(001) silicon with HfO2 over an interlayer of SiO2, added O atom (bonded to 2 Si at 1.61 Å with an angle of 166°; 6.5 Å into the Si from the Si/SiO2 interface at the channel's upper face) at interstitial O (charge 0; 6.5 Å into the Si from the Si/SiO2 interface at the channel's upper face) in a stack / PBEsol ΔSCF on HSE06 geometries (remark: atoms' shifts narrowly missed their lab check; one small model of the interface; includes this model's interface dipole) / core-level O 1s binding-energy shift (relative to the mean line inside the amorphous SiO2 on the channel's upper face without the defect) -1.50 eV / initial-state part of the O 1s shift (relative to the mean line inside the amorphous SiO2 on the channel's upper face without the defect) -0.29 eV / final-state (screening) part of the O 1s shift (relative to the mean line inside the amorphous SiO2 on the channel's upper face without the defect) -1.21 eV
(10-10)-oriented AlN whose outermost Al atoms each carry one NH2 and whose outermost N atoms each carry one H, O atom (in C2H3O2, which has no bond to the surface; bonded to C; accepting 3 H bonds from N; one of 2 alike) of reacted acetic acid (split into C2H3O2 (with no bond to the surface) and H (on N)), coverage 1.08 per nm² / r2SCAN ΔSCF on r2SCAN+rVV10 geometries (remark: not checked against measurements; other products may be lower) / core-level O 1s binding-energy shift (relative to O bonded to C in gaseous AcOH) -3.26 eV / initial-state part of the O 1s shift (relative to O bonded to C in gaseous AcOH) -1.49 eV / final-state (screening) part of the O 1s shift (relative to O bonded to C in gaseous AcOH) -1.77 eV
amorphous Al2O3 on an amorphous SiO2 substrate, O atom (bonded to 3 Al at 1.78 to 1.89 Å; 3.0 Å from the defect's centre; 3.1 Å into the amorphous Al2O3 from the interface) at an O vacancy with added 2 H (charge 0; 1.3 Å into the amorphous Al2O3 from the interface) in a stack / r2SCAN ΔSCF on HSE06 geometries (remark: atoms' shifts narrowly missed their lab check; one small model of the interface) / core-level O 1s binding-energy shift (relative to the same atom without the defect) 0.02 eV
a-InGaZnO (In:Ga:Zn = 10:1:1), O atom (neighbours Ga at 1.88 Å (which has 4 O), Zn at 1.97 Å (4 O), In at 2.22 Å (5 O), In at 2.33 Å (5 O); 2.85 Å from the defect) at interstitial H (charge -1; as H on metal; nearest metals In at 1.8 Å, Zn at 2.7 Å, In at 2.9 Å, In at 3.3 Å and Ga at 3.3 Å) / LAK ΔSCF on r2SCAN geometries (remark: not checked against measurements; a learned potential made the glass; the structure isn't a minimum in HSE06; usually not the lowest form at this charge; without the cell's charged background, about 0.2 eV higher per unit of positive charge) / core-level O 1s binding-energy shift (relative to its element's mean in the defect-free film) 0.52 eV
a-Ta2O5 with OH coverage of 4.7 nm⁻², O atom (in C6H15O3Ti; bonded to C and Ti; one of 2 alike) of the adsorbed product of the step O-Ti(OiPr)3* + H2O → O-Ti(OH)(OiPr)2* + iPrOH (earlier: Ti(OiPr)4 binds at O-H and loses OiPr as iPrOH), coverage 0.79 per nm² / HSE06 ΔSCF on r2SCAN+rVV10 geometries (remark: not checked against measurements; one small patch, and a learned potential made the glass; the surface is metastable, as it has a lower form; the product may have lower forms) / core-level O 1s binding-energy shift (relative to O bonded to C and Ti in gaseous Ti(OiPr)4) -0.80 eV
amorphous Al2O3 on an amorphous InGaZn4O7 substrate, O atom (bonded to 3 Al at 1.73 to 1.89 Å; 3.0 Å from the defect's centre; 3.8 Å into the amorphous Al2O3 from the interface) at an O vacancy with 2 N in place of 2 O beside it (charge +3; spin moment 1 μB; 0.8 Å into the amorphous Al2O3 from the interface) in a stack / r2SCAN ΔSCF on HSE06 geometries (remark: atoms' shifts narrowly missed their lab check; one small model of the interface; the mean of any spin-split line; includes a wider rearrangement of the stack; atoms move off their sites) / core-level O 1s binding-energy shift (relative to the same atom without the defect) 1.46 eV
Mo(110)/m-HfO2(010)/Mo(110) stack with 5.6 extra O atoms per nm², O atom (bonded to 1 Mo at 1.93 Å and 1 Hf at 1.98 Å with an angle of 111°; 2.4 Å from the defect's centre; 2.0 Å into the monoclinic HfO2(010) from the electrode's outer plane) at interstitial H (4.1 Å into the monoclinic HfO2(010) from the electrode's outer plane) in a stack / LAK ΔSCF on r2SCAN geometries (remark: atoms' shifts narrowly missed their lab check; one small model of the interface; includes a wider rearrangement of the stack; atoms move off their sites) / core-level O 1s binding-energy shift (relative to the same atom without the defect) -1.34 eV
clean InP(110) slab, O atom (in OH; bonded to H, and to In of the surface) of the adsorbed product of the step H2O → OH* + H* (H2O dissociates at a bond to H), coverage 0.68 per nm² / r2SCAN ΔSCF on r2SCAN+rVV10 geometries (remark: not checked against measurements; the product may have lower forms) / core-level O 1s binding-energy shift (relative to O bonded to 2 H in gaseous H2O) -5.29 eV / initial-state part of the O 1s shift (relative to O bonded to 2 H in gaseous H2O) -1.31 eV / final-state (screening) part of the O 1s shift (relative to O bonded to 2 H in gaseous H2O) -3.98 eV
amorphous In-Ga-O with In:Ga = 2:1, O atom (neighbours Ga at 1.83 Å (which has 4 O), In at 2.14 Å (7 O), In at 2.33 Å (5 O); H at 2.24 Å; 2.24 Å from the defect) at an O vacancy holding one H (charge -1; as H on metal; the missing O was bonded to 2 In and 1 Ga; nearest metals Ga at 1.6 Å, In at 1.9 Å, In at 2.4 Å, In at 3.1 Å and Ga at 3.1 Å) / r2SCAN ΔSCF (remark: not checked against measurements; a learned potential made the glass; metals trap two of the electrons, and in HSE06 such forms are almost never as stable as charge +1; without the cell's charged background, about 0.2 eV higher per unit of positive charge) / core-level O 1s binding-energy shift (relative to its element's mean in the defect-free film) -0.18 eV
amorphous-phase Ga2O3, O atom (neighbours Ga at 1.84 Å (which has 5 O), Ga at 1.93 Å (5 O), Ga at 1.94 Å (5 O)), defect-free, quenched sample 5 / LAK ΔSCF on r2SCAN geometries (remark: not checked against measurements; a learned potential made the glass) / core-level O 1s binding-energy shift (relative to its element's mean in the defect-free film) -0.68 eV
a-InGaZnO (In:Ga:Zn = 1:2:1), O atom (neighbours Ga at 1.89 Å (which has 4 O), Ga at 1.92 Å (3 O), Ga at 1.98 Å (5 O); 2.08 Å from the defect) at an O vacancy with one H 2.4 Å away (charge -1; as H on metal; the missing O was bonded to 3 Ga; the metals nearest to the vacant site are Ga at 1.4 Å, Zn at 2.0 Å, Ga at 2.3 Å, Zn at 3.0 Å and Ga at 3.2 Å) / HSE06 ΔSCF on r2SCAN geometries (remark: not checked against measurements; a learned potential made the glass; metals trap two of the electrons, and in HSE06 such forms are almost never as stable as charge +1; without the cell's charged background, about 0.2 eV higher per unit of positive charge) / core-level O 1s binding-energy shift (relative to its element's mean in the defect-free film) 0.30 eV
bare hexagonal La2O3(0001), surface O atom (bonded to 4 La; 0.8 Å below the adsorbate-free surface's top heavy atom) beside intact adsorbed HfCl4, coverage 0.83 per nm² / PBEsol ΔSCF on r2SCAN+rVV10 geometries (remark: its lab check passed, but had no case like this; the substrate's O line converged slowly; a little less sure, as it converged slowly) / core-level O 1s binding-energy shift (relative to the substrate's own line) -0.11 eV
SiO2/Si(001), O atom (bonded to 2 Si at 1.61 to 1.62 Å with an angle of 138°; 3.8 Å from the defect's centre; 0.3 Å into the Si from the interface) at C on Si's site with added H (charge 0; spin moment 1 μB; 3.7 Å into the Si from the interface) in a stack / PBEsol ΔSCF on HSE06 geometries (remark: atoms' shifts narrowly missed their lab check; one small model of the interface; the mean of any spin-split line; includes this model's interface dipole) / core-level O 1s binding-energy shift (relative to the mean line inside the amorphous SiO2 without the defect) -1.02 eV
uncovered (111) face of Y2O3 in its bixbyite form, O atom (bonded to Mo) of intact adsorbed MoO2Cl2, coverage 0.52 per nm² / HSE06 ΔSCF on r2SCAN+rVV10 geometries (remark: not checked against measurements; partly dissociated, with a bond stretched by over 18%; at best metastable, as a reacted form is lower; less sure, as electrons probably drifted into a level that the hole pulls down) / core-level O 1s binding-energy shift (relative to O bonded to Mo in gaseous MoO2Cl2) -2.16 eV
amorphous In-Zn oxide (In:Zn = 1:2), O atom (neighbours Zn at 1.97 Å (which has 4 O), In at 2.07 Å (5 O), Zn at 2.10 Å (5 O), Zn at 2.41 Å (4 O); 2.37 Å from the defect) at an O vacancy (charge +2; the missing O was bonded to 2 In and 2 Zn; nearest metals Zn at 2.3 Å, Zn at 2.3 Å, In at 2.7 Å, In at 3.0 Å and Zn at 3.0 Å) / LAK ΔSCF on r2SCAN geometries (remark: not checked against measurements; a learned potential made the glass; without the cell's charged background, about 0.2 eV higher per unit of positive charge) / core-level O 1s binding-energy shift (relative to its element's mean in the defect-free film) 0.25 eV
amorphous In-Zn-O with In:Zn = 2:1, O atom (neighbours In at 2.10 Å (which has 5 O), In at 2.11 Å (5 O), In at 2.14 Å (5 O); 2.44 Å from the defect) at an O vacancy holding two H (charge 0; as two H on metals; the missing O was bonded to 4 In; nearest metals In at 2.1 Å, In at 2.3 Å, In at 2.4 Å, In at 2.8 Å and Zn at 3.7 Å) / LAK ΔSCF on r2SCAN geometries (remark: not checked against measurements; a learned potential made the glass) / core-level O 1s binding-energy shift (relative to its element's mean in the defect-free film) -0.26 eV